compound  symmetry  case  method  remark  result
wolframite-type NiMoO4  P2/c  Cd substituting for Ni, 1 in 4  PBEsol+DMFT  not the ground state  largest lasting moment of a d shell in the paramagnet 1.837 μB; largest instantaneous moment of a d shell 1.887 μB
AgCl6Li2Mn  P1, no. 1  -  PBEsol+DMFT  -  largest lasting moment of a d shell in the paramagnet 4.179 μB; largest instantaneous moment of a d shell 4.263 μB
AlCoNb  I4mm, no. 107  -  PBEsol+DMFT  -  largest lasting moment of a d shell in the paramagnet 0.340 μB; largest instantaneous moment of a d shell 1.743 μB
Rh2NiSn  Fm-3m  Co substituting for Rh, 1 in 16  PBEsol+DMFT  -  largest lasting moment of a d shell in the paramagnet 0.948 μB; largest instantaneous moment of a d shell 1.577 μB
CoGeLa  P4/nmm, no. 129  V_Ge[0] center, supercell of 24 atoms  PBEsol+DMFT  -  largest lasting moment of a d shell in the paramagnet 0.346 μB; largest instantaneous moment of a d shell 1.470 μB
NiCo2S4 (nickel cobalt sulfide)  I41/amd, no. 141  -  PBEsol+DMFT  -  largest lasting moment of a d shell in the paramagnet 0.120 μB; largest instantaneous moment of a d shell 1.347 μB
211 MAX phase vanadium aluminum carbide  -  -  PBEsol+DMFT  -  largest lasting moment of a d shell in the paramagnet 0.130 μB; largest instantaneous moment of a d shell 1.787 μB
(100) HfNiSi2 surface  P4/nmm, no. 129  3.7 Å thick film  PBEsol+DMFT  -  largest lasting moment of a d shell in the paramagnet 0.037 μB; largest instantaneous moment of a d shell 0.998 μB; mass enhancement of the quasiparticles 1.052